According to PET-OMat-S (machine-learned potential), rhombohedral Li$_4$PCl in R-3m (under biaxial strain of -4.5% in the (0001) plane, other dimensions fixed) has an energy relative to the unstrained cell of 20.70 meV/atom and a mean in-plane stress, positive in tension of -4.415 GPa.

According to SCAN, Cr3Si-type trimolybdenum silicide has a density of states within about 0.2 eV of the Fermi level of 0.435 states/eV per atom.

According to PBE+D3, monoclinic In$_3$GaP$_2$As$_2$ in Cm (+1.6% equibiaxial strain in (010)) has a calculated band gap of 0.00 eV.

According to DFT (PBEsol), W3Mo5 in C2 (+1.2% biaxial strain in the (001) plane) has a volume of 15.6 Å³ per atom.

According to PET-OMat-S (machine-learned potential), cubic ScHfFe$_4$ in F-43m has a volume of 14.1 Å³ per atom.

According to SevenNet-l3i5 (machine-learned potential), monoclinic In$_2$GeSiO$_7$ in Cm has a lowest optical phonon at the zone centre (negative if imaginary) of 96.15 cm⁻¹.

At the revPBE level, a 2D sheet of VSn$_2$S$_6$ shows a net magnetic moment of 0.11 μB per atom.

According to rev-vdW-DF2, orthorhombic tungsten pentoxide in Cmmm (under biaxial strain of +1% in the (001) plane, other dimensions fixed) has a density of states within about 0.2 eV of the Fermi level of 0.273 states/eV per atom, an energy relative to the unstrained cell of 3.925 meV/atom and a mean in-plane stress, positive in tension of 5.072 GPa.

At the DFT (PBEsol) level, CdFe2O4 in I41/amd (+1% biaxial strain in the (001) plane) shows a strain normal to the (001) plane of -1.373 %.

As measured, TaB2 (P6/mmm) has a Debye temperature of 545 K. According to PET-MAD-S 1.6 (machine-learned potential), hexagonal tantalum diboride has an elastic constant C44 of 252.3 GPa, a Poisson's ratio (Hill average) of 0.184, a longitudinal speed of sound in a polycrystal of 6.487 km/s, a transverse speed of sound in a polycrystal of 4.036 km/s and an elastic Debye temperature of 633.8 K.

At the GFN1-xTB (tight binding) level, monoclinic Si$_7$C in C2/m shows a density of states within about 0.4 eV of the Fermi level of 0.121 states/eV per atom.

According to DFT (PBEsol), rhombohedral ordered Sc$_{0.75}$Ga$_{0.25}$N in R-3m has a hole mass (harmonic mean over directions) of 0.670 m_e.

At the PET-MAD-S 1.6 (machine-learned potential) level, AuInSe2 in P3m1 shows a bulk modulus of 44 GPa.

At the SevenNet-l3i5 (machine-learned potential) level, tetragonal In$_2$AgCuCl$_8$ in P-4 (remark: doubtful: it relaxed to a cell whose proportions differ from the given one's by over 8%) shows a bulk modulus of 6 GPa.

At the GFN1-xTB (tight binding) level, fluorite-type cobalt disilicide (-3% equibiaxial strain in (001)) (remark: without LO-TO splitting) shows a highest zone-center phonon frequency of 359 cm⁻¹.

At the r2SCAN+rVV10 level, a 2D sheet of TaMo$_3$S$_8$ shows a work function of 6.00 eV.